monoclinic TaCoFrO$_2$F$_4$ (C2) by r2SCAN+U => quadrupole coupling size (Ta) 2435 MHz, highest NQR line (Ta) 487 MHz
Ti2Ru5AlB2 (P4/mbm) by r2SCAN => quadrupole coupling size (Al) 2.32 MHz, highest NQR line (Al) 0.696 MHz, field gradient Vzz (B) 0.17 ×10²¹ V/m², field gradient's asymmetry (B) 0.17, quadrupole coupling size (B) 0.169 MHz, highest NQR line (B) 0.085 MHz
trigonal NpNiLaO$_6$ (P$\bar{3}$1c) by r2SCAN+U => quadrupole coupling size (Ni) 2.23 MHz, highest NQR line (Ni) 1.11 MHz, field gradient Vzz (O) -3.13 ×10²¹ V/m², field gradient's asymmetry (O) 0.90, quadrupole coupling size (O) 1.94 MHz, highest NQR line (O) 0.521 MHz
hexagonal Ga$_3$NiTa$_2$ (P6$_3$/mmc) by r2SCAN => quadrupole coupling size (Ni) 6.10 MHz, highest NQR line (Ni) 3.05 MHz, field gradient Vzz (Ga) -5.50 ×10²¹ V/m², field gradient's asymmetry (Ga) 0.71, quadrupole coupling size (Ga) 22.7 MHz, highest NQR line (Ga) 12.3 MHz
Cu1 In2 O6 Sb1 (R3, No. 146) by r2SCAN => quadrupole coupling size (Sb) 35.4 MHz, highest NQR line (Sb) 10.6 MHz
monoclinic VTaGe$_4$ (C2/m) by r2SCAN => quadrupole coupling size (V) 1.55 MHz, highest NQR line (V) 0.300 MHz
CuInZrSe3 (P21/m) by r2SCAN => quadrupole coupling size (In) 35.9 MHz, highest NQR line (In) 5.90 MHz, field gradient Vzz (Zr) -2.95 ×10²¹ V/m², field gradient's asymmetry (Zr) 0.27, quadrupole coupling size (Zr) 12.6 MHz, highest NQR line (Zr) 3.72 MHz
tetragonal Sn$_2$RuCoLa$_6$ (I4/mmm) by r2SCAN => quadrupole coupling size (Ru) 14.8 MHz, highest NQR line (Ru) 4.45 MHz, field gradient Vzz (Sn) -0.62 ×10²¹ V/m², field gradient's asymmetry (Sn) 0.00
tetragonal PdRh$_2$Y$_4$ (I$\bar{4}$2d) by r2SCAN => quadrupole coupling size (Pd) 179 MHz, highest NQR line (Pd) 53.6 MHz
monoclinic SnTlAsSe$_3$ (P2$_1$/m) by r2SCAN+rVV10 => quadrupole coupling size (As) 13.8 MHz, highest NQR line (As) 7.54 MHz
tetragonal ZnRhZrSc (P4mm) by r2SCAN => quadrupole coupling size (Zr) 4.78 MHz, highest NQR line (Zr) 1.43 MHz, field gradient Vzz (Rh) -2.93 ×10²¹ V/m², field gradient's asymmetry (Rh) 0.00, field gradient Vzz (Zn) 2.53 ×10²¹ V/m², field gradient's asymmetry (Zn) 0.00
tetragonal Bi$_2$CrTi$_4$ (I4/mcm) by r2SCAN => quadrupole coupling size (Cr) 8.85 MHz, highest NQR line (Cr) 4.43 MHz, field gradient Vzz (Bi) 26.7 ×10²¹ V/m², field gradient's asymmetry (Bi) 0.48, quadrupole coupling size (Bi) 272 MHz, highest NQR line (Bi) 44.5 MHz
tetragonal PtNiNbTa (P4mm) by r2SCAN => quadrupole coupling size (Nb) 16.3 MHz, highest NQR line (Nb) 2.72 MHz, field gradient Vzz (Ni) -3.07 ×10²¹ V/m², field gradient's asymmetry (Ni) 0.00, quadrupole coupling size (Ni) 12.0 MHz, highest NQR line (Ni) 6.02 MHz
monoclinic Al$_2$Eu$_2$SrGe$_4$ (C2/m) by r2SCAN => quadrupole coupling size (Eu) 122 MHz, highest NQR line (Eu) 34.6 MHz, field gradient Vzz (Al) 1.57 ×10²¹ V/m², field gradient's asymmetry (Al) 0.60, quadrupole coupling size (Al) 5.56 MHz, highest NQR line (Al) 1.57 MHz
rhombohedral BiBa$_8$Sb$_3$I$_4$ (R$\bar{3}$m) by r2SCAN+rVV10 => quadrupole coupling size (Sb) 67.8 MHz, highest NQR line (Sb) 20.3 MHz
CuZnAs2O7 (P21/c) by r2SCAN+U => quadrupole coupling size (Zn) 13.2 MHz, highest NQR line (Zn) 3.89 MHz
tetragonal Li$_2$KPS$_4$ (I$\bar{4}$2m) by r2SCAN => quadrupole coupling size (S) 32.8 MHz, highest NQR line (S) 16.5 MHz
BaNi2V2O8 (R-3) by r2SCAN+U => quadrupole coupling size (Ni) 1.30 MHz, highest NQR line (Ni) 0.651 MHz, field gradient Vzz (V) -0.26 ×10²¹ V/m², field gradient's asymmetry (V) 0.00, quadrupole coupling size (V) 0.325 MHz, highest NQR line (V) 0.070 MHz
tetragonal TcCs$_2$ICl$_5$ (I4mm) by r2SCAN+rVV10 => quadrupole coupling size (Tc) 3.12 MHz, highest NQR line (Tc) 0.520 MHz, field gradient Vzz (I) 50.9 ×10²¹ V/m², field gradient's asymmetry (I) 0.00, quadrupole coupling size (I) 847 MHz, highest NQR line (I) 254 MHz
monoclinic MoNbSr$_2$O$_6$ (C2/m) by r2SCAN+U => quadrupole coupling size (Nb) 6.64 MHz, highest NQR line (Nb) 1.07 MHz, field gradient Vzz (Mo) -0.84 ×10²¹ V/m², field gradient's asymmetry (Mo) 0.85, quadrupole coupling size (Mo) 0.447 MHz, highest NQR line (Mo) 0.121 MHz
monoclinic Bi$_2$Rb$_3$As (C2/c) by r2SCAN+rVV10 => quadrupole coupling size (As) 185 MHz, highest NQR line (As) 101 MHz
C16H9CrMnO7 (P-1) by r2SCAN+rVV10 => quadrupole coupling size (Mn) 27.8 MHz, highest NQR line (Mn) 8.31 MHz
monoclinic C$_{14}$H$_4$N$_4$O$_2$S$_2$ (P2$_1$/c) by r2SCAN+rVV10 => quadrupole coupling size (S) 32.1 MHz, highest NQR line (S) 16.1 MHz
hexagonal CaSrP$_2$ (P$\bar{6}$2m) by r2SCAN+rVV10 => quadrupole coupling size (Ca) 1.19 MHz, highest NQR line (Ca) 0.255 MHz
SrRu2Ge2 (Fddd) by r2SCAN => quadrupole coupling size (Ru) 80.1 MHz, highest NQR line (Ru) 23.9 MHz, field gradient Vzz (Ge) 15.9 ×10²¹ V/m², field gradient's asymmetry (Ge) 0.67, quadrupole coupling size (Ge) 75.1 MHz, highest NQR line (Ge) 12.1 MHz
tetragonal Pd$_2$Mg$_4$Ba (P4$_2$/mnm) by r2SCAN => quadrupole coupling size (Mg) 7.23 MHz, highest NQR line (Mg) 2.10 MHz, field gradient Vzz (Pd) 8.15 ×10²¹ V/m², field gradient's asymmetry (Pd) 0.65, quadrupole coupling size (Pd) 130 MHz, highest NQR line (Pd) 36.5 MHz
monoclinic Gd$_2$Ge$_2$O$_7$ (gadolinium pyrogermanate) (C2/m) by r2SCAN => quadrupole coupling size (Ge) 29.4 MHz, highest NQR line (Ge) 4.89 MHz
trigonal HgRbSbCl$_6$ (P312) by r2SCAN+rVV10 => quadrupole coupling size (Sb) 0.879 MHz, highest NQR line (Sb) 0.264 MHz, field gradient Vzz (Cl) -9.62 ×10²¹ V/m², field gradient's asymmetry (Cl) 0.66, quadrupole coupling size (Cl) 19.0 MHz, highest NQR line (Cl) 10.2 MHz
hexagonal Ti$_{10}$Ge$_3$As$_3$ (P$\bar{6}$2m) by r2SCAN => quadrupole coupling size (As) 51.1 MHz, highest NQR line (As) 28.1 MHz
TlCu(SO4)(OH) (P21/m) by r2SCAN+U+rVV10 => quadrupole coupling size (S) 5.77 MHz, highest NQR line (S) 2.92 MHz
CaCuRhF6 (P42nm) by r2SCAN => quadrupole coupling size (Cu) 5.45 MHz, highest NQR line (Cu) 3.05 MHz, field gradient Vzz (Rh) 3.42 ×10²¹ V/m², field gradient's asymmetry (Rh) 0.06
NaMoSiO5 (C2/c) by r2SCAN+U => quadrupole coupling size (Mo) 5.78 MHz, highest NQR line (Mo) 1.60 MHz, field gradient Vzz (Si) -0.62 ×10²¹ V/m², field gradient's asymmetry (Si) 0.96